{"formula": "LuMn6Ge6(10-11) surface", "sg": "P6/mmm", "xc": "r2SCAN meta-GGA", "workfunction [eV]": 4.5}